{"compound": "defect-free freestanding 1H-WS₂ monolayer with one S atom on it", "system": "saddle-point configuration for penetration", "method": "r²SCAN+rVV10", "remark": "bonds of the sheet break open; the guest pulls one of the sheet's atoms from its place; changing places with one of the sheet's atoms may be far easier; changing places with one of the sheet's atoms is probably far easier", "calculated gap between the filled and empty levels at Γ (in a periodic sheet of 81 atoms) [eV]": 1.16}
{"compound": "one H2O molecule on free-standing monolayer 1H-WSe2 with two Se vacancies, one in each face and as close as they can be", "system": "in the van der Waals well", "method": "HSE06-D3(BJ) on r²SCAN+rVV10 geometries", "remark": "the molecule can also react with the sheet", "calculated gap between the filled and empty levels at Γ (in a periodic sheet of 79 atoms) [eV]": 1.66}
{"compound": "one HF molecule on free-standing pristine monolayer 1H-MoS2", "system": "in the van der Waals well", "method": "r²SCAN+rVV10", "calculated gap between the filled and empty levels at Γ (in a periodic sheet of 81 atoms) [eV]": 1.78}
{"compound": "one CO molecule on free-standing monolayer h-BN with a six-atom hole (one ring) whose 6 rim atoms each carry one H", "system": "in its physisorption well on the way in", "method": "HSE06-D3(BJ) on r²SCAN+rVV10 geometries", "calculated gap between the filled and empty levels at Γ (in a periodic sheet of 72 atoms) [eV]": 5.16}
{"compound": "one H₂ molecule on a suspended pristine bilayer of hexagonal SiO₂", "system": "saddle-point configuration for penetration", "method": "HSE06-D3(BJ) on r²SCAN+rVV10 geometries", "calculated gap between the filled and empty levels at Γ (in a periodic sheet of 84 atoms) [eV]": 7.38}
{"compound": "one Xe atom on free-standing monolayer h-BN with a four-atom hole (one N and its three neighbours) whose 6 rim atoms are replaced by O", "system": "saddle-point configuration for penetration", "method": "HSE06-D3(BJ) on r²SCAN+rVV10 geometries", "calculated gap between the filled and empty levels at Γ (in a periodic sheet of 68 atoms) [eV]": 5.14}
{"compound": "one Xe atom on free-standing pristine hexagonal bilayer SiO2", "system": "at the transition state for passing through", "method": "r²SCAN+rVV10", "calculated gap between the filled and empty levels at Γ (in a periodic sheet of 84 atoms) [eV]": 5.59}
{"compound": "one Kr atom on free-standing monolayer h-BN with a four-atom hole (one N and its three neighbours) whose 6 rim atoms are replaced by O", "system": "at the transition state for passing through", "method": "HSE06-D3(BJ) on r²SCAN+rVV10 geometries", "calculated gap between the filled and empty levels at Γ (in a periodic sheet of 68 atoms) [eV]": 5.86}
{"compound": "one H2O molecule on free-standing pristine monolayer InSe", "system": "at the transition state for passing through", "method": "HSE06-D3(BJ) on r²SCAN+rVV10 geometries", "remark": "bonds of the sheet break open", "calculated gap between the filled and empty levels at Γ (in a periodic sheet of 64 atoms) [eV]": 2.27}
{"compound": "one Se atom on free-standing monolayer h-BN with a divacancy", "system": "in its as-landed position", "method": "r²SCAN+rVV10", "remark": "bonds of the sheet break open", "calculated gap between the filled and empty levels at Γ (in a periodic sheet of 70 atoms) [eV]": 2.68}
{"compound": "defect-free freestanding 1H-MoS₂ monolayer with one O atom on it", "system": "in its as-landed position", "method": "HSE06-D3(BJ) on r²SCAN+rVV10 geometries", "calculated gap between the filled and empty levels at Γ (in a periodic sheet of 81 atoms) [eV]": 2.15}
{"compound": "one H2 molecule on free-standing monolayer 1H-WS2 with two S vacancies, one in each face and as close as they can be", "system": "dissociated and chemisorbed", "method": "HSE06-D3(BJ) on r²SCAN+rVV10 geometries", "remark": "one such state, which may not be the lowest", "calculated gap between the filled and empty levels at Γ (in a periodic sheet of 79 atoms) [eV]": 1.25}
{"compound": "one Ne atom on free-standing pristine monolayer 1H-WSe2", "system": "at the transition state for passing through", "method": "HSE06-D3(BJ) on r²SCAN+rVV10 geometries", "calculated gap between the filled and empty levels at Γ (in a periodic sheet of 81 atoms) [eV]": 1.31}
{"compound": "one Ne atom on free-standing monolayer 1H-WS2 with two S vacancies, one in each face and as close as they can be", "system": "in the van der Waals well", "method": "HSE06-D3(BJ) on r²SCAN+rVV10 geometries", "calculated gap between the filled and empty levels at Γ (in a periodic sheet of 79 atoms) [eV]": 1.83}
{"compound": "one helium atom on suspended monolayer 1H-MoS₂ with a single top-side sulfur vacancy", "system": "saddle-point configuration for penetration", "method": "r²SCAN+rVV10", "calculated gap between the filled and empty levels at Γ (in a periodic sheet of 80 atoms) [eV]": 0.54}
{"compound": "one Ar atom on free-standing monolayer h-BN with a six-atom hole (one ring) whose 6 rim atoms each carry one H", "system": "saddle-point configuration for penetration", "method": "HSE06-D3(BJ) on r²SCAN+rVV10 geometries", "calculated gap between the filled and empty levels at Γ (in a periodic sheet of 72 atoms) [eV]": 5.64}
{"compound": "one carbon atom on suspended monolayer 1H-WS₂ with a single top-side sulfur vacancy", "system": "saddle-point configuration for penetration", "method": "HSE06-D3(BJ) on r²SCAN+rVV10 geometries", "remark": "bonds of the sheet break open", "calculated gap between the filled and empty levels at Γ (in a periodic sheet of 80 atoms) [eV]": 1.14}
{"compound": "one Ar atom on free-standing monolayer 1H-WS2 with two S vacancies, one in each face and as close as they can be", "system": "saddle-point configuration for penetration", "method": "HSE06-D3(BJ) on r²SCAN+rVV10 geometries", "remark": "bonds of the sheet break open; new bonds form within the sheet; an electronic state is unsure", "calculated gap between the filled and empty levels at Γ (in a periodic sheet of 79 atoms) [eV]": 0.73}